AgCu2F8La (space group I-4, #82) | r²SCAN | m*_DOS (electrons) 6.0 m₀ | 300 K effective density of conduction-band states NC 3.7e+20 per cm³ | energy separation to the next conduction band of the same spin 0.08 eV | separation between Ec↑ and Ec↓ 2.18 eV | valence-band hole effective mass 8.4 m₀ | mdh* 14 m₀
Ca4Sn4Sr3 (space group Immm, #71) | r²SCAN | m*_DOS (electrons) 1.6 m₀ | 300 K effective density of conduction-band states NC 5.1e+19 per cm³ | energy separation between the two lowest conduction bands 0.65 eV | valence-band hole effective mass 0.72 m₀ | mdh* 2.0 m₀ | NV (300 K) 7.3e+19 per cm³
BaF5In (space group P212121, #19) | r²SCAN | m*_DOS (electrons) 0.59 m₀ | 300 K effective density of conduction-band states NC 1.1e+19 per cm³ | energy separation between the two lowest conduction bands 0.21 eV | valence-band hole effective mass 15 m₀ | mdh* 18 m₀ | NV (300 K) 2e+21 per cm³
BaGa3LaO7 (space group Cmm2, #35) | r²SCAN | m*_DOS (electrons) 0.40 m₀ | 300 K effective density of conduction-band states NC 6.3e+18 per cm³ | energy separation between the two lowest conduction bands 1.34 eV | valence-band hole effective mass 8.7 m₀ | mdh* 12 m₀ | NV (300 K) 1e+21 per cm³
Cl6PuRb2 (space group P63mc, #186) | r2SCAN+rVV10 | m*_DOS (electrons) 11 m₀ | 300 K effective density of conduction-band states NC 8.8e+20 per cm³ | energy separation to the next conduction band of the same spin 0.00 eV | separation between Ec↑ and Ec↓ 1.06 eV | valence-band hole effective mass 5.0 m₀ | mdh* 7.9 m₀
Rb2Ba2NpO6 (space group C2/m) | r²SCAN | m*_DOS (electrons) 5.3 m₀ | 300 K effective density of conduction-band states NC 3e+20 per cm³ | energy separation to the next conduction band of the same spin 0.00 eV | separation between Ec↑ and Ec↓ 0.10 eV | mdh* 24 m₀ | NV (300 K) 3e+21 per cm³
NaCmCl4 (space group P-1, #2) | r2SCAN+rVV10 | m*_DOS (electrons) 26 m₀ | 300 K effective density of conduction-band states NC 3.3e+21 per cm³ | energy separation to the next conduction band of the same spin 0.04 eV | valence-band hole effective mass 4.4 m₀ | mdh* 5.4 m₀ | NV (300 K) 3.1e+20 per cm³
C24H10F10Hg (space group P-1, #2) | r2SCAN+rVV10 | m*_DOS (electrons) 5.4 m₀ | 300 K effective density of conduction-band states NC 3.1e+20 per cm³ | energy separation between the two lowest conduction bands 0.33 eV | mdh* 16 m₀ | NV (300 K) 1.6e+21 per cm³ | splitting of the top two valence bands 0.37 eV
copper(I) iodide (CuI) (space group P3m1, #156) | r2SCAN+rVV10 | m*_DOS (electrons) 0.25 m₀ | 300 K effective density of conduction-band states NC 3.1e+18 per cm³ | energy separation between the two lowest conduction bands 0.68 eV | valence-band hole effective mass 2.4 m₀ | mdh* 3.5 m₀ | NV (300 K) 1.7e+20 per cm³; vs expt.: CuI (F-43m): hole mass = 1.4 m_e (from emission band temperature shift, exciton-electron collision emission)
AsHK (space group C2/m, #12) | r²SCAN | m*_DOS (electrons) 0.73 m₀ | 300 K effective density of conduction-band states NC 1.6e+19 per cm³ | energy separation between the two lowest conduction bands 0.91 eV | valence-band hole effective mass 0.52 m₀ | mdh* 0.58 m₀ | NV (300 K) 1.1e+19 per cm³
MgSe2Zn (space group Pmc21, #26) | r2SCAN+rVV10 | m*_DOS (electrons) 0.18 m₀ | 300 K effective density of conduction-band states NC 1.9e+18 per cm³ | energy separation between the two lowest conduction bands 0.91 eV | valence-band hole effective mass 1.4 m₀ | mdh* 2.0 m₀ | NV (300 K) 7.3e+19 per cm³
Cl3FrTl (space group R-3, #148) | r2SCAN+rVV10 | m*_DOS (electrons) 0.75 m₀ | 300 K effective density of conduction-band states NC 1.6e+19 per cm³ | energy separation between the two lowest conduction bands 4.12 eV | valence-band hole effective mass 0.64 m₀ | mdh* 3.5 m₀ | NV (300 K) 1.6e+20 per cm³
Cl6Rb2SnTl2 (space group C2/m, #12) | r2SCAN+rVV10 | m*_DOS (electrons) 0.77 m₀ | 300 K effective density of conduction-band states NC 1.7e+19 per cm³ | energy separation between the two lowest conduction bands 0.60 eV | valence-band hole effective mass 2.1 m₀ | mdh* 5.3 m₀ | NV (300 K) 3.1e+20 per cm³
CdCsO9P3 (space group Pnma, #62) | r²SCAN | m*_DOS (electrons) 0.53 m₀ | 300 K effective density of conduction-band states NC 9.6e+18 per cm³ | energy separation between the two lowest conduction bands 0.75 eV | valence-band hole effective mass 2.8 m₀ | mdh* 5.4 m₀ | NV (300 K) 3.1e+20 per cm³
Ac2CrFeO6 (space group P4/mmm, #123) | r2SCAN+U | m*_DOS (electrons) 9.9 m₀ | 300 K effective density of conduction-band states NC 7.8e+20 per cm³ | energy separation to the next conduction band of the same spin 0.08 eV | valence-band hole effective mass 3.6 m₀ | mdh* 4.0 m₀ | NV (300 K) 2e+20 per cm³
AlO8TiW2 (space group P-1, #2) | r2SCAN+U | m*_DOS (electrons) 5.0 m₀ | 300 K effective density of conduction-band states NC 2.8e+20 per cm³ | energy separation to the next conduction band of the same spin 0.24 eV | valence-band hole effective mass 13 m₀ | mdh* 11 m₀ | NV (300 K) 8.7e+20 per cm³